crystal, space group, case, functional, remark, result, experiment
Zr6AuBi2, P31m, "Hf substituting for Zr (11-fold site), 1 in 18", r2SCAN, -, cell parameter a 7.906 Å; c lattice constant 3.831 Å; avg. dopant–NN distance (11 neighbors) 3.238 Å; ΔV/V (per-atom volumes) -0.203 %, -
CrV5, Cmmm, "Mn substitutional on vanadium (site 2 of 3), 5% Mn", r2SCAN, -, cell parameter a 4.084 Å; length of lattice vector b 12.74 Å; c lattice constant 2.941 Å; avg. dopant–NN distance (14 neighbors) 2.702 Å; ΔV/V (per-atom volumes) -1.160 %, -
Cu2InPt3, C2/m, "Ni substitutional on Pt (next to 6 Cu, 2 In and 4 Pt), 1 in 18", r2SCAN, -, cell parameter a 4.062 Å; length of lattice vector b 12.11 Å; c lattice constant 7.123 Å; avg. dopant–NN distance (12 neighbors) 2.696 Å; ΔV/V (per-atom volumes) -0.811 %, -
AgMgSr2, Fm-3m, "Ba substitutional on Sr, 1 in 16", r2SCAN, -, cell parameter a 8.114 Å; avg. dopant–NN distance (8 neighbors) 3.584 Å; ΔV/V (per-atom volumes) 0.860 %, -
MnAl, Pmma, -, PBEsol, -, cell parameter a 12.80 Å; length of lattice vector b 2.731 Å; c lattice constant 4.376 Å; ρ 5.335 g cm⁻³; average nearest-neighbor distance 2.566 Å; shortest interatomic distance d_min 2.546 Å, "MnAl (τ (L1_0), P4/mmm): density = 5.2 g/cm³"
Al5Ga2P7, Imm2, -, r2SCAN, -, cell parameter a 3.871 Å; length of lattice vector b 27.08 Å; c lattice constant 5.469 Å, -
Hg2MgTe4Zn, P3m1, -, r2SCAN, -, cell parameter a 4.540 Å; c lattice constant 14.93 Å, -
Gd2Ge2O7, C2/m, "N substituting for O (site 3 of 3), 1 in 21", PBEsol, -, cell parameter a 7.095 Å; length of lattice vector b 9.212 Å; c lattice constant 4.949 Å; avg. dopant–NN distance 1.814 Å; ΔV/V (per-atom volumes) -0.123 %, -
HfTi2TaN4, P3m1, "Nb substituting for Ta (site 2 of 2), 25% Nb", r2SCAN, -, cell parameter a 2.996 Å; c lattice constant 21.24 Å; avg. dopant–NN distance (6 neighbors) 2.194 Å; ΔV/V (per-atom volumes) 0.043 %, -
NiSi2Zr2, C2/m, "Ge substitutional on Si (4-fold site), 1 in 12", r2SCAN, -, cell parameter a 9.814 Å; length of lattice vector b 3.895 Å; c lattice constant 9.518 Å; avg. dopant–NN distance (4 neighbors) 2.430 Å; ΔV/V (per-atom volumes) 0.481 %, -
S3Sb4Te3, P1, -, PBEsol, -, cell parameter a 7.125 Å; length of lattice vector b 7.287 Å; c lattice constant 8.227 Å, -
Pb6S5Te, P-3m1, "Sb substitutional on S (site 2 of 3), 1 in 15", r2SCAN, -, cell parameter a 4.304 Å; c lattice constant 21.09 Å; avg. dopant–NN distance (6 neighbors) 3.101 Å; ΔV/V (per-atom volumes) 0.984 %, -
stannite Cu2CdGeSe4, I-42m, "Mo substituting for Ge, 1 in 5", r2SCAN, -, cell parameter a 5.776 Å; c lattice constant 11.10 Å; avg. dopant–NN distance (4 neighbors) 2.439 Å; ΔV/V (per-atom volumes) 0.242 %, -
CuF6NiTl2, P4/mmm, "Zn substitutional on Tl, 1 in 6", PBEsol, not the ground state, cell parameter a 3.942 Å; c lattice constant 8.847 Å; ΔV/V (per-atom volumes) 1.890 %, -
FNiO2, C222_1, -, r2SCAN, -, cell parameter a 5.229 Å; length of lattice vector b 6.100 Å; c lattice constant 4.681 Å, -
AlHf2Ni2Sb, Fdd2, "Zr substitutional on Hf, 1 in 8", r2SCAN, -, cell parameter a 8.467 Å; length of lattice vector b 8.475 Å; c lattice constant 11.97 Å; avg. dopant–NN distance (10 neighbors) 2.844 Å; ΔV/V (per-atom volumes) 0.251 %, -
Al3AuGe2Y3, P31m, "Hf substitutional on Y, 1 in 9", r2SCAN, -, cell parameter a 7.026 Å; c lattice constant 4.208 Å; avg. dopant–NN distance (15 neighbors) 3.232 Å; ΔV/V (per-atom volumes) -1.620 %, -
C40 MoSi2, -, "Ni substitutional on Si, 1 in 18", r2SCAN, -, cell parameter a 4.622 Å; c lattice constant 6.475 Å; avg. dopant–NN distance (10 neighbors) 2.564 Å; ΔV/V (per-atom volumes) 0.008 %, -
quadruple perovskite Cu3Fe4O12Y, Im-3, "Mn substitutional on Fe, 1 in 8", r2SCAN, doubtful, cell parameter a 7.279 Å; avg. dopant–NN distance (6 neighbors) 1.903 Å; ΔV/V (per-atom volumes) -0.091 %, -
GaGeMn, P4/nmm, "Sn substitutional on Mn, 1 in 8", r2SCAN, -, cell parameter a 4.111 Å; c lattice constant 5.938 Å; avg. dopant–NN distance (12 neighbors) 2.866 Å; ΔV/V (per-atom volumes) 4.958 %, -
FeIn5Y, Pmmm, "Hf substitutional on Y, 1 in 4", PBEsol, -, cell parameter a 4.505 Å; length of lattice vector b 4.502 Å; c lattice constant 7.409 Å; avg. dopant–NN distance (12 neighbors) 3.157 Å; ΔV/V (per-atom volumes) -1.702 %, -
La4Ni3O8, I4/mmm, "Li substitutional on Ni (site 1 of 2), 1 in 6", r2SCAN, -, cell parameter a 3.958 Å; c lattice constant 26.13 Å; avg. dopant–NN distance (4 neighbors) 2.061 Å; ΔV/V (per-atom volumes) 0.686 %, -
Ga2Te5, I4/m, -, r2SCAN, -, cell parameter a 8.152 Å; c lattice constant 6.918 Å, "a = 7.913, c = 6.848 Å (tetragonal)"
CoCuIn3, P3m1, -, r2SCAN, -, cell parameter a 4.427 Å; c lattice constant 5.327 Å, -